Computed values

Q: What does rVV10 give for Ag2Ga2STe3 in P3m1 (on the lattice of In2Ga2STe3)?
A: The density of states within about 0.2 eV of the Fermi level is 0.757 states/eV per atom.

Task: estimate the PET-MAD-S 1.6 (machine-learned potential) result for CdZn4Se5 in R3m, No. 160 (-2.25% biaxial strain parallel to (0001)).
Answer: volume 23.1 Å³/atom

Q: What does SCAN give for Sr2LaFeO6 in Fm-3m, No. 225 (in the Ba2LaFeO6 lattice)?
A: The largest spin moment on one atom is 2.642 μB.

Task: estimate the DFT (PBEsol) result for MgZn2CdTe4 in Pm, No. 6.
Answer: formation energy -0.49 eV/atom